Computed values

compound & space group & case & functional & remark & relaxed W$_{sep}$ (total for the two surfaces) [J m⁻²] \\
\hline
copper & Fm$\bar{3}$m & decohesion at a (111) layer of palladium atoms substituting for copper, 4.52 Pd per nm² or 1 per 4 primitive cells of the plane, neutral cell, cut between atomic planes 2.06 Å apart & RPBE on rescaled r2SCAN geometries & not checked against measurements & 2.17 \\